formula; space group; case; method; result
tetragonal PtNi3AuZn3; P-4m2; (100) biaxial strain, ε = +1.6%; DFT (PBE); "strain energy 3.006 meV/atom; avg. in-plane stress (+ = tension) 2.184 GPa"
monoclinic Li2TaNbO6; C2/c; -; DFT (PBE); mean atomic volume 12.5 Å³ per atom